Task: estimate the PBE+D3 result for the θ-aluminum oxide (100) surface (11.5 Å thick film).
Answer: CBM depth below vacuum 2.6 eV
In experiments on Al2O3 (phase not stated), the electron affinity is 1.92 eV.

Q: What does PW91 give for a (001) slab of villiaumite (sodium fluoride) (11.7 Å thick film)?
A: The CBM depth below vacuum is 1.2 eV.